We ran r²SCAN on a Ga atom (bonded to 4 O; 2.67 Å from the defect) at an O vacancy (charge +2; the missing O was bonded to 1 Ga and 2 Zn; nearest metals Zn at 2.2 Å, Zn at 2.4 Å, Ga at 2.5 Å, Ga at 2.7 Å and Ga at 2.7 Å) in amorphous InGaZnO4 cooled from the melt at 270 K/ps (remark: not checked against measurements; a learned potential made the glass; includes a lasting rearrangement of the glass; without the cell's charged background, about 0.2 eV higher per unit of positive charge; with the core hole its sign may differ) and found that its initial-state ΔBE(Ga 1s) vs. the Ga mean in the defect-free film is -0.05 eV and its initial-state Ga 1s core-level shift (CLS) from the same atom's binding energy in the pristine structure is -0.17 eV.